KNdC₂O₆ (space group Pmn2₁), (001)-oriented surface by r2SCAN+rVV10 (remark: may be polar) => surface energy 0.8 J m⁻²
strontium lanthanum nitride (Sr₂LaN₂) (space group R3̄m), (011̄8)-oriented surface by r²SCAN => surface energy 0.5 J m⁻²
La₅Si₃O (space group I4/mcm), (213)-oriented surface by r²SCAN => surface energy 0.9 J m⁻²
thallium hafnium telluride (TlHfTe₂) (space group P3̄m1), (101̄2)-oriented surface by r²SCAN => surface energy 0.3 J m⁻²
Cs₃SbS₃ (space group P2₁3), (310)-oriented surface by r2SCAN+rVV10 (remark: perhaps lowered by a distortion) => surface energy 0.3 J m⁻²
Y3As2Te (space group P-3m1), (10-13) surface by r²SCAN => surface energy 0.8 J m⁻²
TiNiGa intermetallic (space group P6̄2m), (303̄2)-oriented surface by r²SCAN => surface energy 2.0 J m⁻²
CdAg₂SiTeSe₃ (space group Cm), (001)-oriented surface by r²SCAN => surface energy 0.2 J m⁻²
lanthanum zinc antimonide (La₂ZnSb₄) (space group P4̄m2), (101)-oriented surface by r²SCAN => surface energy 0.7 J m⁻²
calcium copper sulfide (CaCu₃S₃) (space group R3̄), (0001)-oriented surface by r²SCAN => surface energy 0.3 J m⁻²
ZrFe₄Al intermetallic (space group F4̄3m), (111)-oriented surface by r²SCAN => surface energy 2.1 J m⁻²
iron iridium silicide (Fe₆IrSi) (space group P4/mmm), (201)-oriented surface by r²SCAN => surface energy 2.4 J m⁻²
calcium niobium oxide (Ca₃Nb₂O₈) (space group I4₁/a), (121)-oriented surface by r²SCAN (remark: perhaps lowered by a distortion) => surface energy 0.8 J m⁻²
Ta2N (space group P-31m), (11-22) surface by r²SCAN => surface energy 3.0 J m⁻²
MgLi₂GeTe₄ (space group I4̄), (211)-oriented surface by r2SCAN+rVV10 => surface energy 0.5 J m⁻²
Na₇Tl intermetallic (space group Fm3̄m), (311)-oriented surface by r²SCAN => surface energy 0.3 J m⁻²